We ran DFT (LDA) on Pt2Ni3Cu5 (space group P-6m2, #187) and found that its density of states within about 0.4 eV of the Fermi level is 0.990 states/eV per atom. When a (010)-oriented surface of Sc4AsTe4 (space group C2/m, #12) (8.0 Å film) is calculated with hybrid DFT (HSE06), the computed band gap is 0.00 eV. When a neutral Se vacancy (next to 2 Cr and 1 Nb) in a sheet of NbCr2Se6 (27-atom cell) is calculated with DFT (r2SCAN) (remark: doubtful), the net spin moment of the cell is 16.55 μB. When Sn incorporated on the Cu sublattice (SnCu) in Cu2Al3 (space group P-3m1, #164) (1 in 12) is calculated with DFT (r2SCAN), the density of states within about 0.4 eV of the Fermi level is 0.264 states/eV per atom. We ran DFT (PBEsol) on Cd incorporated on the Pd sublattice (CdPd) (site 2 of 5) in ScNbPd14 (space group P4/mmm, #123) (1 in 28) and found that its density of states within about 0.4 eV of the Fermi level is 0.943 states/eV per atom. When Sr incorporated on the Y sublattice (SrY) (site 3 of 3) in MgY2Zn3 (space group P-3m1, #164) (1 in 12) is calculated with r2SCAN+D3(BJ)-ATM, the substitution energy is 0.91 eV. We ran DFT (LDA) on Bi incorporated on the Te sublattice (BiTe) (next to 6 Sn) in Sn4Ge2S3Te3 (space group Pm, #6) (1 in 6) (remark: doubtful: it includes the strain energy of another functional's geometry) and found that its substitution energy is 0.91 eV. We ran DFT (r2SCAN) on Ru incorporated on the Co sublattice (RuCo) (next to 10 Co and 2 Cu) in Co6Cu (space group C2/m, #12) (1 in 30) and found that its density of states within about 0.4 eV of the Fermi level is 0.742 states/eV per atom, its spin polarisation near the Fermi level is -61.76 %, its net spin moment of the cell is 55.05 μB and its largest spin moment on one atom is 1.964 μB. When a neutral Na interstitial (Na_i) in NaAlP2S6 (space group Fdd2, #43) (40-atom cell) is calculated with DFT (PBEsol) (remark: doubtful), the net spin moment of the cell is 0.473 μB and the largest spin moment on one atom is 0.027 μB. As measured, undoped Al2S3 (wurtzite) has a band gap of 4.1 eV (298 K). We ran r2SCAN+rVV10 on a neutral Al-site vacancy (VAl) (6-fold site) in aluminium sulphide (Al2S3) (space group C2/m, #12) (60-atom cell) and found that its computed widest gap near the Fermi level is 1.841 eV and its computed gap between filled and empty levels is 0.000 eV. When Ru incorporated on the Si sublattice (RuSi) in Co3Si (space group P63/mmc, #194) (1 in 6) is calculated with DFT (r2SCAN), the lattice constant a is 4.907 Å, the lattice constant c is 3.934 Å, the mean distance from the doped site to its 12 nearest neighbours is 2.455 Å and the change in volume per atom is 1.278 %. When a neutral Ba-site vacancy (VBa) in BaMg5Ga2 (space group Immm, #71) (32-atom cell) is calculated with vdW-DF-cx, the density of states within about 0.4 eV of the Fermi level is 0.431 states/eV per atom.